DFT results

Y$_{2}$SnS$_{4}$ (C2/m, #12) by r2SCAN+rVV10 => bulk over shear modulus 2.03, longitudinal sound speed 4.77 km/s, transverse sound speed 2.60 km/s, mean sound speed 2.90 km/s, Debye temperature 291 K, minimum lattice thermal conductivity 0.63 W/(m K)
SrCu$_{2}$Si (Pmmn, #59) by DFT (r2SCAN) (remark: metallic, and in good metals electrons carry most of the heat) => bulk over shear modulus 2.01, longitudinal sound speed 4.59 km/s, transverse sound speed 2.51 km/s, mean sound speed 2.80 km/s, Debye temperature 310 K, minimum lattice thermal conductivity 0.74 W/(m K)
MgCoSn (Pnma, #62) by DFT (r2SCAN) (remark: metallic, and in good metals electrons carry most of the heat) => bulk over shear modulus 1.60, longitudinal sound speed 4.66 km/s, transverse sound speed 2.72 km/s, mean sound speed 3.02 km/s, Debye temperature 339 K, minimum lattice thermal conductivity 0.80 W/(m K)
Li$_{2}$ZrN$_{2}$ (P$\bar{3}$m1, #164) by DFT (r2SCAN) => bulk over shear modulus 1.17, longitudinal sound speed 8.36 km/s, transverse sound speed 5.28 km/s, mean sound speed 5.81 km/s, Debye temperature 800 K, minimum lattice thermal conductivity 2.3 W/(m K)
Ta$_{6}$AlSi (Pm$\bar{3}$, #200) by DFT (r2SCAN) (remark: metallic, and in good metals electrons carry most of the heat) => bulk over shear modulus 3.06, longitudinal sound speed 4.48 km/s, transverse sound speed 2.14 km/s, mean sound speed 2.40 km/s, Debye temperature 278 K, minimum lattice thermal conductivity 0.74 W/(m K)
Ti$_{10}$AuSb$_{5}$ (I422, #97) by DFT (r2SCAN) (remark: metallic, and in good metals electrons carry most of the heat) => bulk over shear modulus 1.94, longitudinal sound speed 5.50 km/s, transverse sound speed 3.04 km/s, mean sound speed 3.39 km/s, Debye temperature 382 K, minimum lattice thermal conductivity 0.93 W/(m K)
La$_{6}$SeS$_{5}$ (C2/m, #12) by r2SCAN+rVV10 (remark: metallic, and in good metals electrons carry most of the heat) => bulk over shear modulus 2.08, longitudinal sound speed 4.92 km/s, transverse sound speed 2.66 km/s, mean sound speed 2.97 km/s, Debye temperature 300 K, minimum lattice thermal conductivity 0.65 W/(m K)
Ti2TlC (P63/mmc) by DFT (r2SCAN) (remark: metallic, and in good metals electrons carry most of the heat) => bulk over shear modulus 1.40, longitudinal sound speed 5.58 km/s, transverse sound speed 3.37 km/s, mean sound speed 3.73 km/s, Debye temperature 447 K, minimum lattice thermal conductivity 1.1 W/(m K)
cubic Laves phase NpRu$_{2}$ by DFT (r2SCAN) (remark: metallic, and in good metals electrons carry most of the heat) => bulk over shear modulus 6.46, longitudinal sound speed 3.83 km/s, transverse sound speed 1.37 km/s, mean sound speed 1.56 km/s, Debye temperature 178 K, minimum lattice thermal conductivity 0.54 W/(m K)
BaPtAgIn (R3m, #160) by DFT (r2SCAN) (remark: metallic, and in good metals electrons carry most of the heat) => bulk over shear modulus 2.54, longitudinal sound speed 3.10 km/s, transverse sound speed 1.57 km/s, mean sound speed 1.76 km/s, Debye temperature 175 K, minimum lattice thermal conductivity 0.39 W/(m K)
InWOF2 (P4/mmm) by r2SCAN+U => bulk over shear modulus 3.83, longitudinal sound speed 4.44 km/s, transverse sound speed 1.95 km/s, mean sound speed 2.20 km/s, Debye temperature 266 K, minimum lattice thermal conductivity 0.76 W/(m K)
Y$_{2}$SnN (P6$_{3}$/mmc, #194) by DFT (r2SCAN) (remark: metallic, and in good metals electrons carry most of the heat) => bulk over shear modulus 1.62, longitudinal sound speed 5.41 km/s, transverse sound speed 3.15 km/s, mean sound speed 3.49 km/s, Debye temperature 378 K, minimum lattice thermal conductivity 0.86 W/(m K)